With DFT-LDA, we obtain for the (110) surface of TiRuNiAl (P4mm) (4.3 Å film) a work function Φ of 4.5 eV. Calculations on the (101) face of AuTl2 (I4/mcm) (6.7 Å thin film) with GGA-PBE yield a work function Φ of 3.6 eV.